MoPt2Al in P4/mmm, tetragonal was studied in DFT (r2SCAN), where its formation energy equals -0.6 eV/atom.

Within MACE-MPA-0+D3(BJ) (machine-learned potential), K2OsO2BrCl3 in Fmm2 is found to have a formation energy of -1.5 eV/atom.

Within DFT (r2SCAN), Ba4SiP in P4/mmm is found to have a formation energy of -0.7 eV/atom.

Y2CF2 in P-3m1, trigonal was studied in RPA@r²SCAN, where its formation energy equals -2.7 eV/atom.

KZn2InSe4 in I222, orthorhombic was studied in PBEsol+D3(BJ) (remark: doubtful: it includes the strain energy of another functional's geometry), where its formation energy equals -0.5 eV/atom.

Within TM, Sb2Te5 in Fdd2, orthorhombic is found to have a formation energy of 0.0 eV/atom.

Within AM05, Ni4SnSiO8 in F-43m, cubic (remark: doubtful: it includes the strain energy of another functional's geometry) is found to have a formation energy of -1.2 eV/atom.

Within hybrid DFT (HSE06), Ti2RuPtGa2 in P-6m2 (remark: doubtful: it includes the strain energy of another functional's geometry) is found to have a formation energy of -0.8 eV/atom.

Sr2AlSbO6 in I4/m, tetragonal was studied in hybrid DFT (HSE06), where its formation energy equals -2.6 eV/atom.

Ba2Sr2Mg4SiGe3 in I4mm, tetragonal was studied in PET-OMat-S (machine-learned potential), where its formation energy equals -0.5 eV/atom.

Within hybrid DFT (HSE06), La2P in Pnnm, orthorhombic is found to have a formation energy of -1.1 eV/atom.

Within DFT (LDA), SnPb2CGe2 in I-4m2, tetragonal is found to have a formation energy of 0.7 eV/atom.